Calculated properties

compound, system, functional, remark, "core-level O 1s binding energy (from the vacuum level of the adsorbate-free surface, calibrated to one measured line) [eV]", core-level O 1s binding-energy shift (relative to the substrate's own line) [eV]
α-cristobalite SiO2(101) with 4.9 Q³ silanols/nm², "surface O atom (bonded to H and Si, and to Hf of the adsorbate; level with the adsorbate-free surface's top heavy atom) beside the adsorbed product of the step Hf-O-H* + ZnEt2 → Hf-O-ZnEt* + C2H6 (earlier: HfCl4 binds at O-H and loses Cl as HCl, then H2O replaces the grafted group's Cl with OH, releasing HCl (three times)), adsorbate coverage of 0.61 per nm²", HSE06 ΔSCF on r2SCAN+rVV10 geometries, "its lab check passed, but had no case like this; the product may have lower forms", 539.58, 1.63
a-HfO2 (6.7 OH/nm²), "O atom (in C2F3O2; bonded to C, and to Hf of the surface; one of 2 alike) of reacted CF3COOH (split into C2F3O2 (on Hf) and H (on O)), adsorbate coverage of 0.84 per nm²", PBEsol ΔSCF on r2SCAN+rVV10 geometries, "its lab check passed, but had no case like this; one small patch, and a learned potential made the glass; other products may be lower", 536.83, 2.32